DFT results

Calculations on the reaction O-H* + WCl5 → O-WCl4* + HCl at a full inhibitor layer of (dimethylamino)trimethylsilane (bound by SiMe3(NMe2) + H* → SiC3H9* + C2H7N; 2.8 per nm²), less one molecule per cell, on amorphous SiO$_{2}$ film surface with an areal OH density of 4.1/nm² (1.45 nm² slab cell, gas phase at 10 Pa) with transition-state theory on optB88-vdW//r²SCAN+rVV10 (remark: not checked against measurements; one patch of a glass that a learned potential made; the slab has a lower form; with estimated vibrations) yield an Arrhenius-form activation energy for release of the gaseous product from the surface at 400 °C of 0.49 eV and a 400 °C desorption rate constant of the gaseous product, as log10(k/s⁻¹) of 11.9.